DFT results

| Formula | Space group | System | Theory | Result |
|---|---|---|---|---|
| Zr4AsTe5 | R-3m | - | DFT (r2SCAN) | density ρ 6.32 g/cc; decomposition energy ΔE_d (compound minus competing phases) 84 meV per atom; cohesive energy 4.75 eV/atom; density of states at the Fermi level 0.45 per eV per atom |
| Hf14ZrTcO32 | P1 | - | DFT (r2SCAN) | incompressibility 216 GPa |
| ordered Cd₀.₂₅Zn₀.₇₅Te | #215 | - | r2SCAN with spin-orbit coupling | valence-band-edge valley splitting calculated with r²SCAN 0.000 meV |
| Pt7RuN16 | R-3 | - | hybrid DFT (HSE06) | theoretical band gap E_g 0.00 eV |
| ilmenite CdSnO3 | R-3 | neutral Sn vacancy | DFT (r2SCAN) | ΔM_tot per vacancy 0.00 Bohr magnetons |
| Cu16MgZn7Ge8S32 | P-42m | - | r2SCANh | average volume per atom 18.6 Å³ per atom |
| Ba₂CuScO₄ | #123 | - | r2SCAN, harmonic | softest optical mode frequency at the Γ point (r2SCAN, negative for an unstable mode) 79 cm^-1; highest Γ-point phonon frequency without LO-TO splitting (r2SCAN) 683 cm^-1; lowest wavenumber of the cell-doubling phonons calculated with r2SCAN (negative if imaginary) 26 cm^-1; most negative vibrational frequency with the r2SCAN meta-GGA (0 if all frequencies are real) 0 cm^-1; maximum phonon frequency (r2SCAN) 745 cm^-1; mode-averaged phonon frequency ω_avg from the r2SCAN meta-GGA 263 cm^-1 |
| Zr₈CN₂ | #12 | - | DFT (r2SCAN) | density ρ 6.45 g/cc; decomposition energy ΔE_d (compound minus competing phases) 80 meV per atom; cohesive energy 6.57 eV/atom; density of states at the Fermi level 0.43 per eV per atom |